Calculated properties

compound	symmetry	functional	remark	result
In7AlAs8	P213	r²SCAN+rVV10	-	cell volume per atom 27 Å³/atom
RhAgS₂	R-3m	HSE06	-	calculated minimum vertical gap between the valence and conduction bands 2.13 eV; calculated band-gap energy (incl. SOC) 1.61 eV
Mn₄Si₇	P-4c2	HSE06	the magnetic order is undecided	magnetization M 0.0 μB per atom
TaMn₂Li₃O₆	Fddd	r²SCAN+U	-	density 5.70 g/cc; decomposition energy (negative if stable) 9 meV per atom